Computed values

Compound, Symmetry, Theory, Result
MnSO4, Pmn21, r²SCAN+U shifted to the HSE06 gap, refractive index in the long-wavelength limit 1.69; high-frequency relative permittivity 2.86; refractive index at 589 nm 1.71; long-wavelength birefringence 0.020; optical anisotropy Δn (589 nm) 0.020; Abbe number (ν_d) 68
HfSrBr6, C2/m, r²SCAN+rVV10 shifted to the HSE06 gap, refractive index in the long-wavelength limit 1.92; high-frequency relative permittivity 3.67; refractive index at 589 nm 1.97; long-wavelength birefringence 0.032; optical anisotropy Δn (589 nm) 0.039; Abbe number (ν_d) 21
CuRbF5, P4/mmm, r²SCAN shifted to the HSE06 gap, "refractive index in the long-wavelength limit 2.08; high-frequency relative permittivity 4.33; refractive index at 589 nm 2.70; long-wavelength birefringence 0.889; optical anisotropy Δn (589 nm) 2.049; E_onset (direct absorption, α = 1/μm) 2.56 eV"
V4O7F5, P1, r²SCAN+U shifted to the HSE06 gap, "refractive index in the long-wavelength limit 2.12; high-frequency relative permittivity 4.48; refractive index at 589 nm 2.23; long-wavelength birefringence 0.394; optical anisotropy Δn (589 nm) 0.470; E_onset (direct absorption, α = 1/μm) 2.55 eV"
Ta2Sr4O9, Pbcn, r²SCAN shifted to the HSE06 gap, refractive index in the long-wavelength limit 1.88; high-frequency relative permittivity 3.53; refractive index at 589 nm 1.91; long-wavelength birefringence 0.074; optical anisotropy Δn (589 nm) 0.079; Abbe number (ν_d) 42
C10H10N2, P2_1, r²SCAN+rVV10 shifted to the HSE06 gap, refractive index in the long-wavelength limit 1.83; high-frequency relative permittivity 3.36; refractive index at 589 nm 1.92; long-wavelength birefringence 0.521; optical anisotropy Δn (589 nm) 0.655; Abbe number (ν_d) 12
BeLiKCl4, P2_1/m, r²SCAN shifted to the HSE06 gap, refractive index in the long-wavelength limit 1.64; high-frequency relative permittivity 2.67; refractive index at 589 nm 1.65; long-wavelength birefringence 0.009; optical anisotropy Δn (589 nm) 0.009; Abbe number (ν_d) 53
Mn2BrF3, P-3m1, r²SCAN+U+rVV10 shifted to the HSE06 gap, refractive index in the long-wavelength limit 1.62; high-frequency relative permittivity 2.64; refractive index at 589 nm 1.64; long-wavelength birefringence 0.001; optical anisotropy Δn (589 nm) 0.000; Abbe number (ν_d) 45
TmSrSi4N7, P6_3mc, r²SCAN shifted to the HSE06 gap, refractive index in the long-wavelength limit 2.11; high-frequency relative permittivity 4.44; refractive index at 589 nm 2.15; long-wavelength birefringence 0.010; optical anisotropy Δn (589 nm) 0.013; Abbe number (ν_d) 36
Al2MgTe4, R-3m, r²SCAN+rVV10 shifted to the HSE06 gap, "refractive index in the long-wavelength limit 2.66; high-frequency relative permittivity 7.09; refractive index at 589 nm 2.90; long-wavelength birefringence 0.142; optical anisotropy Δn (589 nm) 0.245; E_onset (direct absorption, α = 1/μm) 1.82 eV"
Sn2UNa3S6, C2/m, r²SCAN shifted to the HSE06 gap, "refractive index in the long-wavelength limit 2.68; high-frequency relative permittivity 7.20; refractive index at 589 nm 3.08; long-wavelength birefringence 0.416; optical anisotropy Δn (589 nm) 0.747; E_onset (direct absorption, α = 1/μm) 1.76 eV"
K2BiMoO8P, Ibca, r²SCAN shifted to the HSE06 gap + SOC, refractive index in the long-wavelength limit 1.84; high-frequency relative permittivity 3.38; refractive index at 589 nm 1.88; long-wavelength birefringence 0.032; optical anisotropy Δn (589 nm) 0.031; Abbe number (ν_d) 27